amorphous In51Si26Sn23 oxide by r2SCAN+rVV10 (remark: a learned potential made the glass; this method failed its lab check; its conductivities tend to be low) → Allen-Feldman thermal conductivity (100 K) 0.372 W/(m K), Allen-Feldman thermal conductivity (150 K) 0.482 W/(m K), Allen-Feldman thermal conductivity (200 K) 0.555 W/(m K), Allen-Feldman thermal conductivity (250 K) 0.606 W/(m K), Allen-Feldman thermal conductivity (400 K) 0.686 W/(m K), Allen-Feldman thermal conductivity (500 K) 0.712 W/(m K)
amorphous Si69Ca31 oxynitride with 50% N by r2SCAN+rVV10 (remark: a learned potential made the glass; this method failed its lab check; its conductivities tend to be low) → Allen-Feldman thermal conductivity (100 K) 0.442 W/(m K), Allen-Feldman thermal conductivity (150 K) 0.643 W/(m K), Allen-Feldman thermal conductivity (200 K) 0.786 W/(m K), Allen-Feldman thermal conductivity (250 K) 0.890 W/(m K), Allen-Feldman thermal conductivity (400 K) 1.07 W/(m K), Allen-Feldman thermal conductivity (500 K) 1.13 W/(m K)
non-crystalline Zr0.43Hf0.29Ta0.28O2.14 by DFT-r2SCAN (remark: a learned potential made the glass) → static dielectric constant 21.055
non-crystalline Ge0.19Se0.49S0.32 by r2SCAN+rVV10 (remark: a learned potential made the glass; its conductivities tend to be high) → Cahill-Pohl minimum thermal conductivity at 300 K 0.25 W/(m K), Cahill-Pohl minimum thermal conductivity at high temperature 0.26 W/(m K), longitudinal speed of sound 2.11 km/s, transverse speed of sound 1.14 km/s
non-crystalline Si0.12Sb0.27Se0.61 by r2SCAN with HSE06's shift (remark: a learned potential made the glass; this method failed a lab check: Tauc gap, between like materials) → calculated Tauc gap 1.636 eV
non-crystalline La0.48Ba0.24Al0.17Ti0.11O1.435 by r2SCAN with HSE06's shift (remark: a learned potential made the glass) → calculated Tauc gap 4.851 eV, refractive index at 633 nm 1.964
non-crystalline Si0.39Sc0.29Al0.26Y0.06O1.695 by a learned potential → density 3.012 g/cm³, number density 77.041 atoms/nm³, mean coordination of the cations 4.741
non-crystalline Zn0.78In0.22O1.11 by DFT-r2SCAN (remark: a learned potential made the glass) → static dielectric constant 12.612
amorphous Ta62Si23B8Ni7 by DFT-r2SCAN (remark: a learned potential made the glass) → Kubo-Greenwood resistivity at 300 K 203 μΩ cm
non-crystalline Si0.61La0.32Al0.07O1.805 by DFT-r2SCAN (remark: a learned potential made the glass) → formation energy -3.212 eV/atom
non-crystalline Si0.74Al0.26O1.87 by r2SCAN with HSE06's shift (remark: a learned potential made the glass) → calculated Tauc gap 6.631 eV, refractive index at 633 nm 1.497
non-crystalline Al0.45La0.32Hf0.23O1.615 by r2SCAN+rVV10 (remark: a learned potential made the glass) → density 5.77 g/cm³